Simulation summary

| crystal | symmetry | case | method | remark | result |
|---|---|---|---|---|---|
| Ti5Si3 | P63/mcm | Ti on Si's site paired with one Si vacancy | r2SCAN | not checked against measurements; a lower path may exist; uses lower magnetic states in which it wasn't relaxed | pressure derivative of the migration enthalpy, ∂Hm/∂p, for jumps within the basal plane 4.4 Å3; ν* (Vineyard), ⊥ c 160 THz; magnitude of the imaginary frequency at the saddle point for basal-plane migration 3.3 THz |
| Al3Os2 | No. 139 | native Os interstitial (Os_i) | r2SCAN | not checked against measurements; its lowest form is Os on Al's site plus Al interstitial; a lower path may exist; uses lower magnetic states in which it wasn't relaxed | ΔVm (c axis) -0.4 Å3; attempt frequency ν* along the c axis (Vineyard) 33 THz; absolute value of the imaginary vibrational frequency at the transition state for the jump along the c axis 1.5 THz |
| RuAl | Pm-3m | interstitial Ru | r2SCAN | not checked against measurements; uses lower magnetic states in which it wasn't relaxed | ΔVm 0.1 Å3; Vineyard attempt frequency 5.6 THz; magnitude of the imaginary frequency at the saddle point 1.2 THz |
| ZrSi (zirconium monosilicide) | No. 63 | zirconium–silicon divacancy | r2SCAN | not checked against measurements | migration volume ΔVm (∥ a) -3.8 Å3; ν0 (Vineyard), a-axis hop 130 THz; absolute value of the saddle-point imaginary phonon frequency for diffusion along a 2.3 THz |